When Hg3Zn2SeTe4 (Cm) is calculated with DFT-PBE, the mean atomic volume is 32.4 Å³/atom.
When InGaAl2Sb2As2 (Pm) is calculated with DFT (LDA), the mean atomic volume is 26.4 Å³/atom.
When ZrTiNbN3 (Imm2) is calculated with SevenNet-0 (machine-learned potential), the mean atomic volume is 11.0 Å³/atom.
When Hf1 Se6 Sn2 (No. 12) is calculated with PBE+D3(BJ), the mean atomic volume is 25.4 Å³/atom.